compound; case; method; remark; result
bare GaN(10-10) slab with one Sc replacing the nearest like top-layer atom that is not bonded to the active site; "reaction NH3(g) → NH2* + H* (dissociative adsorption; NH2 goes to the Ga atom and H to the N atom) at two bonded surface atoms (bare Ga and bare N), 1.32 nm² cell"; rev-vdW-DF2//r²SCAN+rVV10; not checked against measurements; reaction energy (from the separated reactants to the product) -2.62 eV
model SiOCH: methylated a-SiO2, 2.8 Si-CH3 nm⁻², 1.4 OH nm⁻²; "reaction O-H* + Hf(NMe2)4 → O-Hf(NMe2)3* + HNMe2 (Hf(NMe2)4 = tetrakis(dimethylamido)hafnium) at a full inhibitor layer of bis(dimethylamino)dimethylsilane (bound by SiMe2(NMe2)2 + H* → SiC4H12N* + C2H7N; 0.7 per nm²), 1.45 nm² cell"; rev-vdW-DF2//r²SCAN+rVV10; "not checked against measurements; one patch of a glass that a learned potential made; the slab may have a lower form"; "reaction energy (from the separated reactants to the adsorbed products) -1.40 eV; reaction energy (from the separated reactants to the separated products) -0.73 eV"
the reaction Pt(MeCp)(CH3)* → Pt(MeCp)* + CH3* on Si-terminated PtSi(011) (axes b < a < c); -; RPBE//rev-vdW-DF2; this method puts whole depositions too far uphill; reaction energy (each species adsorbed separately) -1.18 eV
Si–Br bond scission in adsorbed SiBr on Mo(110) with a Si precoverage of 14.3 × 10^14 cm⁻²; 1.12 nm² cell; r²SCAN+rVV10//rev-vdW-DF2; "not checked against measurements; the surface itself rearranges; the layer rearranges into a higher form than its reference, and a lower one may exist"; reaction energy (each species adsorbed separately) -0.15 eV
the reaction CH2CH* → CH2C* + H* on Si-terminated Mo3Si(110); -; r²SCAN+rVV10//rev-vdW-DF2; not checked against measurements; reaction energy (each species adsorbed separately) 0.33 eV
non-crystalline Si3N4 with 4.3 surface NH2 and 4.3 surface NH per square nanometer; reaction N-H* + Ru(cymene)(chd) → N-Ru(cymene)(chd·H)* (Ru(cymene)(chd) = (1,3-cyclohexadiene)(p-cymene)ruthenium), 1.16 nm² cell; HSE06-D3(BJ)//r²SCAN+rVV10; "not checked against measurements; its edge-sharing tetrahedra may be unusually reactive; one patch of a glass that a learned potential made; the slab has a lower form"; reaction energy (from the separated reactants to the adsorbed products) -0.24 eV
non-crystalline InGaZnO4 with 6.9 surface OH groups per square nanometer; reaction MoO2Cl2 → MoO2Cl* + Cl*, 1.16 nm² cell; rev-vdW-DF2//r²SCAN+rVV10; "not checked against measurements; one patch of a glass that a learned potential made; the slab has a lower form"; reaction energy (from the separated reactants to the adsorbed products) -1.93 eV
the reaction Al(hfac)(CH3)* → Al(hfac)* + CH3* on Rh(111); hfac: hexafluoroacetylacetonate; rev-vdW-DF2; this method puts whole depositions too far uphill; reaction energy (each species adsorbed separately) 0.48 eV
decomposition of adsorbed CCHCCCH(C)O to adsorbed CCHCC and adsorbed CCHO on the Ru(10-15) surface; -; r²SCAN+rVV10//rev-vdW-DF2; not checked against measurements; reaction energy (each species adsorbed separately) -1.23 eV
non-crystalline HfO2 with 6.7 surface OH groups per square nanometer; "reaction [C6H6N]* + Ru(tmm)(CO)3 → [C6H6N]Ru(tmm)(CO)2* + CO (Ru(tmm)(CO)3 = tricarbonyl(trimethylenemethane)ruthenium) at a full inhibitor layer of aniline (bound by aniline + OH* → C6H6N* + H2O; 4.2 per nm²), less one molecule per cell,, 1.19 nm² cell"; optB88-vdW//r²SCAN+rVV10; "not checked against measurements; one patch of a glass that a learned potential made"; "reaction energy (from the separated reactants to the adsorbed products) 0.97 eV; reaction energy (from the separated reactants to the separated products) 1.13 eV"
Co(CH2CHCH2)(CO)(ads) → Co(CH2CHCH2)(ads) + CO(ads) on mixed-terminated (Al/Co) CoAl(110); -; r²SCAN+rVV10//rev-vdW-DF2; "this method puts whole depositions too far uphill; the energy of spin polarization is rev-vdW-DF2's; the program warned about an electronic state; the slab's lower magnetic state isn't used"; reaction energy (each species adsorbed separately) -0.17 eV
wurtzite CoO(0001) with 5.7 bridging OH per nm² (a model of native cobalt oxide); "reaction MoCl5 → MoCl4* + Cl* at a full inhibitor layer of butanethiol (bound by BuSH + OH* → C4H9S* + H2O; 5.7 per nm²), 1.40 nm² cell"; rev-vdW-DF2//r²SCAN+rVV10; "not checked against measurements; a surface atom is drawn up, over an unknown barrier; other bonds change too; this method nearly closes the oxide's gap"; reaction energy (from the separated reactants to the adsorbed products) -0.44 eV
fluorinated α-Al2O3(1-102), with 8.2 terminal F and 8.2 bridging F per nm²; etch step *AlF3 + *O + HF(g) + HF(g) → *AlF3-F + *O-H + HF(g) (HF splitting its H-F bond over AlF3 and O, with a second HF as the proton's relay), 1.22 nm² cell; HSE06-D3(BJ)//r²SCAN+rVV10; "not checked against measurements; the surface is metastable, as it has a lower form"; reaction energy (from the separated reactants to the separated products) -1.30 eV
cleavage of oxygen from surface-bound CH3O, with CH3 and O both staying adsorbed, on CoSi2(111) terminated by silicon; -; RPBE//rev-vdW-DF2; not checked against measurements; reaction energy (each species adsorbed separately) -0.26 eV
2×1-reconstructed Si0.5Ge0.5(100) surface, one Cl per dimer atom; "etch step (*Si)2GeCl2 + Cl(g) → (*Si)GeCl3 + *Si• (Cl• breaking the Ge-Si back bond, from the Ge side; once the site has reacted with 1 Cl2), at a site where one Ge atom starts bonded to Cl at 2.14, Cl at 2.24, Si at 2.37, Si at 2.46 Å, 1.22 nm² cell"; HSE06-D3(BJ)//r²SCAN+rVV10; "not checked against measurements; includes the strain of a crowded layer; one random arrangement of the alloy; the path was followed in a higher electronic state; without the halogen atom's spin-orbit coupling"; reaction energy (from the separated reactants to the product) -1.99 eV
loss of one F atom from adsorbed AlH2F to the Al/Ir-terminated IrAl(110) surface, leaving AlH2* and F*; -; RPBE//rev-vdW-DF2; "this method puts whole depositions too far uphill; a bond is so stretched that an adsorbate may be little more than its pieces"; reaction energy (each species adsorbed separately) 1.40 eV
dimer-reconstructed clean (100) surface of silicon, p(2×2) with buckled dimers; etch step CH3Cl(g) → CH3 (on 1 Si) + Cl (on 1 Si) (CH3Cl breaking its C-Cl bond), 1.18 nm² cell; rev-vdW-DF2//r²SCAN+rVV10; "not checked against measurements; its electronic state is in doubt"; reaction energy (from the separated reactants to the product, at the best site found) -2.96 eV
hydroxylated monoclinic ZrO2(001) with 7.5×10¹⁴ cm⁻² bridging OH groups; "reaction O-H* + O-Hf(NEtMe)3* → (O)2Hf(NEtMe)2* + HNEtMe (later ligand exchange; following O-H* + Hf(NEtMe)4 → O-Hf(NEtMe)3* + HNEtMe; the grafted Hf is bonded to two O and one OH of the surface), 1.07 nm² cell"; rev-vdW-DF2//r²SCAN+rVV10; not checked against measurements; "reaction energy (to the separated products) 0.29 eV; reaction energy (to the separated products, at the best site found) 0.22 eV; reaction energy (to the adsorbed products, before desorption) -0.88 eV; desorption energy of the gaseous product 1.17 eV"
elementary step Ir(CH2CHCH2)* + * → Ir(CH2CHCH)* + H* on Ir(111); -; optB88-vdW//rev-vdW-DF2; this method puts whole depositions too far uphill; reaction energy (each species adsorbed separately) 0.33 eV
the reaction C6H6* → cyclo[CCHCHCHCHCH]* + H* on Cu(111); -; rev-vdW-DF2; not checked against measurements; reaction energy (each species adsorbed separately) 0.92 eV
dissociation of adsorbed CH2NC into adsorbed CHNC and an adsorbed H atom on Si-terminated IrSi(011) (axes b < a < c); -; optB88-vdW//rev-vdW-DF2; not checked against measurements; reaction energy (each species adsorbed separately) 0.64 eV
elementary step CH2C(O)CHC(CH2)O* + * → CH2C(O)CHC(CH)O* + H* on Co(0001); -; RPBE//rev-vdW-DF2; not checked against measurements; reaction energy (each species adsorbed separately) 0.32 eV
ligand loss from adsorbed Al(CH3CH(CH2)CH3) yielding one Al adatom and adsorbed CH3CH(CH2)CH3 on Al-terminated RuAl(100); -; optB88-vdW//rev-vdW-DF2; this method puts whole depositions too far uphill; reaction energy (each species adsorbed separately) -0.33 eV
reaction TaCp(CO)3* → Ta(CO)3* + (Cp)* on Al-terminated Al3Ta(110); -; optB88-vdW//rev-vdW-DF2; this method puts whole depositions too far uphill; reaction energy (each species adsorbed separately) 0.18 eV
amorphous Si40C44H60 (SiC:H, [H] = 42 at.%); reaction Si-CH3 + HCl → Si-Cl + CH4 of one molecule with one Si-CH3 bond, at one 1.89 Å bond picked as typical, with the attacked Si bonded to 4 C, and the leaving C to 3 H and 1 Si at angles of 111°, 111° and 112° to the bond; PBE0-D3(BJ) on r²SCAN+rVV10 geometries; "the same calculation in r2SCAN+rVV10 missed its lab check on reaction energies; the glass is a bond-switching model"; reaction energy (from the free gas and the empty glass, with the by-product removed to the gas, negative if favourable) -1.25 eV
the reaction NH3* → NH2* + H* on Ni-terminated δ-Ni2Si(100) (axes b < a < c); -; r²SCAN+rVV10//rev-vdW-DF2; not checked against measurements; reaction energy (each species adsorbed separately) 0.10 eV
loss of one H atom from adsorbed Co(CH2CHCH2)(CO)3 to the Co/Si-terminated CoSi(100) surface, leaving Co(CH2CHCH)(CO)3* and H*; -; optB88-vdW//rev-vdW-DF2; this method puts whole depositions too far uphill; reaction energy (each species adsorbed separately) -0.21 eV
splitting of CH2OH* into CH2* and OH* on the Mo5Si3(110) surface with silicon as the outermost layer; -; r²SCAN+rVV10//rev-vdW-DF2; not checked against measurements; reaction energy (each species adsorbed separately) -1.43 eV
a-SiOC (9 at.% C, H-free, Si42C10O64 supercell); reaction Si-O + HCl → Si-Cl + H-O of one molecule with one Si-O bond, mean over 3 typical bonds; PBE0-D3(BJ) on r²SCAN+rVV10 geometries; "the same calculation in r2SCAN+rVV10 missed its lab check on reaction energies; the glass is a bond-switching model; at some sites the attacked bond doesn't fully break"; reaction energy (from the free gas and the empty glass, negative if favourable) 0.77 eV
reaction SiH4* + Cl* → SiH3* + HCl* on Si-terminated ZrSi2(021) (axes c < a < b); -; rev-vdW-DF2; not checked against measurements; reaction energy (each species adsorbed separately) 0.65 eV
the reaction SiH3F* → SiH3* + F* on Si/Ti-terminated C54-TiSi2(131) (axes a < b < c); -; RPBE//rev-vdW-DF2; not checked against measurements; reaction energy (each species adsorbed separately) -1.08 eV
elementary step CH3N(C)CH2CH(CH2)O* + * → CH3N(C)CH2CHCH2* + O* on Ni(111); -; rev-vdW-DF2; not checked against measurements; reaction energy (each species adsorbed separately) -0.70 eV